Q: What does r²SCAN give for Ti₆GaGe (P-6m2)?
A: The shear modulus is 34 GPa and the Young's modulus is 93 GPa.